Computed values

| Formula | Symmetry | System | Theory | Remark | Result |
|---|---|---|---|---|---|
| Ru(C2H5)Cp(CO)2* → Ru(CH3CH)Cp(CO)2* + H* on Ru(0001) with 7.5 co-adsorbed NH per nm² | - | 1.59 nm² surface supercell | RPBE//rev-vdW-DF2 | the layer has a lower arrangement that the search missed; only an estimate, as no saddle converged | energy of the transition state relative to the gas-phase reactant 1.96 eV; energy of the transition state less that on the clean surface, both relative to the gas 1.84 eV |
| amorphous In-Ga-Zn oxide (In:Ga:Zn = 1:3:2) | - | O atom (bonded to 1 Ga and 3 Zn; 3.21 Å from the defect) at an O vacancy (charge +2; the missing O was bonded to 1 In, 1 Ga and 2 Zn; nearest metals Ga at 1.9 Å, Zn at 2.3 Å, Zn at 2.3 Å, In at 2.8 Å and Zn at 3.4 Å) | r²SCAN | not checked against measurements; a learned potential made the glass; without the cell's charged background, about 0.2 eV higher per unit of positive charge; with the core hole its sign may differ | initial-state O 1s binding-energy shift (relative to its element's mean in the defect-free film) 0.55 eV; initial-state O 1s binding-energy shift (relative to the same atom without the defect) -0.04 eV |
| zinc-blende gallium(III) phosphide | F$\bar{4}$3m, No. 216 | vacancy-hydrogen pair (Vac$_{Ga}$–H$_{i}$), charge 0, spin 1, about C3v symmetry, nucleus: Ga with 4 P at 2.36 to 2.38 Å, 2.36 Å from the atom with the most spin, mean of 6 alike | PBEsol on HSE06 geometries | rough, as it's sensitive to the k-mesh; the isotropic part lacks core polarization | isotropic ⁶⁹Ga hyperfine coupling a -4.56 MHz; axial ⁶⁹Ga hyperfine coupling b (A∥ = a + 2b) 2.84 MHz |
| formation of VCl$_3$ and CH$_3$Cl from VCl$_4$ and CH$_3$ via gas-phase abstraction | - | - | transition-state theory with Eckart tunneling on ωB97M-V//ωB97X-D3(BJ) | not checked against measurements | log10 of the reaction probability per collision (100 °C, high-pressure limit) -4.5; log10 of the reaction probability per collision (200 °C, high-pressure limit) -4.1; log10 of the reaction probability per collision (300 °C, high-pressure limit) -3.9; log10 of the reaction probability per collision (400 °C, high-pressure limit) -3.7 |
| hydroxylated (111) surface of bixbyite-type Y$_2$O$_3$ with a bridging OH coverage of 3.1 nm⁻² | - | surface O atom (bonded to 2 Y, and to Si of the adsorbate; 0.2 Å above the adsorbate-free surface's top heavy atom) beside the adsorbed product of the step O-H* + SiH3(NiPr2) → O-SiH3* + HNiPr2, adsorption density 0.52 nm⁻² | r2SCAN ΔSCF on r2SCAN+rVV10 geometries | its lab check passed, but had no case like this; the product may have lower forms | core-level O 1s binding energy (from the vacuum level of the adsorbate-free surface, calibrated to one measured line) 534.88 eV; core-level O 1s binding-energy shift (relative to the substrate's own line) 1.98 eV; initial-state part of the O 1s shift (relative to the substrate's own line) 1.09 eV; final-state (screening) part of the O 1s shift (relative to the substrate's own line) 0.89 eV |
| α-aluminum oxide | R$\bar{3}$c, No. 167 | carbon-germanium pair (C$_{O}$–Ge$_{Al}$), charge +1, C1 symmetry, local vibrational mode: the only one | r²SCAN | its lab check passed, but had no case like this; may lie within the host's longitudinal optical band | harmonic wavenumber 923 cm-1; harmonic wavenumber (¹³C in place of ¹²C at the defect's C) 893 cm-1 |
| amorphous HfAl2O5 | - | one triplet O2 molecule, at one cell's bottleneck, in a ring of 3 Al, 1 Hf and 4 O atoms, centred 1.84 Å from the nearest atom of the undisturbed glass, closest contact O to O 2.11 Å, at the transition state | r2SCAN+rVV10 | a learned potential made the glass; bonds of the glass change; the search can miss sites where the gas takes an electron or reacts; for the intact gas, which may also react with the glass; the gas is partly an ion, which semilocal DFT favours; some of the gas's spin passes to the glass; another electronic state may be lower; a lower path may be missing | harmonic wavenumber of the guest with the glass held still (highest mode) 1050 cm-1; harmonic wavenumber of the guest with the glass held still (2nd highest mode) 430 cm-1; harmonic wavenumber of the guest with the glass held still (3rd highest mode) 380 cm-1; harmonic wavenumber of the guest with the glass held still (4th highest mode) 340 cm-1; harmonic wavenumber of the guest with the glass held still (5th highest mode) 230 cm-1 |
| silicon | Fd$\bar{3}$m, No. 227 | cleavage along a (111) plane doped with P at Si sites, Γ_P = 3.9 nm⁻² (1 per 2 primitive 2D cells), cell charge q = 0, cleaved between atomic planes spaced by 2.36 Å | r²SCAN | on a k-mesh that may miss the band edges | calculated band gap (at a rigid opening of 2.2 Å) 0.25 eV |
| antipolar orthorhombic Pbca ZrO$_2$ with a strontium cation fraction of 6.25% and a compensating oxygen-vacancy concentration of 3.12% of O sites | - | lattice-matched to the polar phase's (001) plane under -2% biaxial strain, own minimum-energy orientation, cation disorder from a single Zr$_{30}$Sr$_2$O$_{62}$ SQS | HSE06 on r2SCAN+rVV10 geometries | not checked against measurements | highest filled level relative to the polar Pca21 film's (aligned at the anions) -0.13 eV; lowest empty level relative to the polar Pca21 film's (aligned at the anions) 0.09 eV |
| CaF2 | Fm-3m | Y on Ca's site, net spin 1 μB at charge 0 and 0 μB at charge -1, in a metastable form at charge -1 | HSE | one charge is never the lowest (negative U); one charge would lose its carrier to a band; from an extrapolated curve; such barriers missed their lab check, and real ones can be far lower | Marcus capture barrier (electron capture at charge 0) 0.37 eV |
| amorphous In-Ga-Zn-O (In:Ga:Zn = 2:1:2) | - | O atom (bonded to 3 In at 2.07 to 2.09 Å), pristine structure from quench run 5 | LAK on r2SCAN geometries | such values missed their lab check; a learned potential made the glass | quadrupole coupling C_Q of ¹⁷O 3.06 MHz |
| cobalt substituted on a Si site at the CSL interface between C54-type TiSi$_2$(001) and Ti-terminated TiN(111) | - | substituting on the most open Si site, one solute atom per 1.38 nm², matched at 7:19 surface cells, rotated by 4.2°, TiN strained by -3.1% and -3.6%, with a the shortest axis and c the longest | r²SCAN | not checked against measurements; an idealized interface, with no sites tried inside the TiN; may depend strongly on the coverage; the host has moments that may be an artifact; the interface was relaxed in a higher electronic state | segregation energy from a substitutional site in bulk TiSi2 (negative if bound) -0.80 eV |
| argutite (germania) | - | arsenic-silicon pair (As$_{Ge}$–Si$_{Ge}$), lowest-energy configuration for each charge state | DD-r2SCAN | not checked against measurements | lowest principal value of the elastic dipole (positive if it expands the crystal) (charge +1, Fermi level at the valence band top) -13.3 eV; middle principal value of the elastic dipole (positive if it expands the crystal) (charge +1, Fermi level at the valence band top) -10.7 eV; highest principal value of the elastic dipole (positive if it expands the crystal) (charge +1, Fermi level at the valence band top) -5.1 eV |
| CF3C(O)CHC(CF2)OH adsorbed on Al/Cu-terminated η2-CuAl(001) (axes b < c < a) | - | - | optB88-vdW//rev-vdW-DF2 | the same calculation in rev-vdW-DF2 missed its lab check; some starts fell apart, so it may be short-lived | formation energy (against H2O(g), CH4(g), HF(g) and H2(g)) 6.83 eV |
| a-InGaZnO$_4$ with OH coverage of 6.9 nm⁻² | - | C atom (bonded to 2 H, N and C; one of 4 alike) of intact adsorbed Hf(NEtMe)4, adsorption density 0.43 nm⁻² | PBEsol ΔSCF on r2SCAN+rVV10 geometries | not checked against measurements; one small patch, and a learned potential made the glass; the surface is metastable, as it has a lower form; at best metastable, as a reacted form is lower | core-level C 1s binding-energy shift (relative to C bonded to 2 H, N and C in gaseous Hf(NEtMe)4) -0.64 eV |
| reaction 4 Al(CH3CH(CH2)CH3)3(g) + 9/2 [Cu(Me-amd)]2(g) → Cu9Al4(s) + 9 HMe-amd(g) + 12 CH3C(CH2)CH3(g) + 3/2 H2(g) | - | HMe-amd: N,N'-dimethylacetamidine, Me-amd: N,N'-dimethylacetamidinate | ωB97M-V with measured sublimation enthalpies and rev-vdW-DF2's formation energy of the solid | this method missed its lab check | reaction enthalpy at 298 K -0.24 eV |